1. tetragonal TlInSe₂ (space group I4/mcm): r²SCAN+rVV10 main component Vzz of the EFG tensor at Tl 2.82 ×10²¹ V/m², electric field gradient asymmetry η at the thallium nucleus 0.00, main component Vzz of the EFG tensor at In -4.07 ×10²¹ V/m², electric field gradient asymmetry η at the indium nucleus 0.00, abs(CQ) for In 75.9 MHz, In NQR frequency ν_NQR (highest line) 12.7 MHz
2. ScMn₃Pt₄ (space group Pmma): r²SCAN main component Vzz of the EFG tensor at Sc -1.77 ×10²¹ V/m², electric field gradient asymmetry η at the scandium nucleus 0.21, abs(CQ) for Sc 9.43 MHz, Sc NQR frequency ν_NQR (highest line) 2.01 MHz
3. FrGdGeS₄ (space group P2₁2₁2₁): r²SCAN+rVV10 main component Vzz of the EFG tensor at Fr 16.4 ×10²¹ V/m², electric field gradient asymmetry η at the francium nucleus 0.26, main component Vzz of the EFG tensor at Gd -7.66 ×10²¹ V/m², electric field gradient asymmetry η at the gadolinium nucleus 0.62, abs(CQ) for Gd 235 MHz, Gd NQR frequency ν_NQR (highest line) 125 MHz
4. Na₂Mn₂TiS₆ (space group C2/m): r²SCAN main component Vzz of the EFG tensor at Na -0.57 ×10²¹ V/m², electric field gradient asymmetry η at the sodium nucleus 0.57, abs(CQ) for Na 1.44 MHz, Na NQR frequency ν_NQR (highest line) 0.758 MHz, main component Vzz of the EFG tensor at Mn 0.63 ×10²¹ V/m², electric field gradient asymmetry η at the manganese nucleus 0.62